DFT-HSE06 predicts that NaZnInSeS2 (R3m) has a calculated least direct gap of 2.30 eV and a calculated band gap with spin-orbit coupling of 2.15 eV.